* MgCd5Ir4Ag2 (space group I4/mmm): LDA (remark: doubtful: it includes the strain energy of another functional's geometry) mixing energy relative to Mg3Ir2Ag and Cd3Ir2Ag in the P4/mmm structure -9.036 meV/atom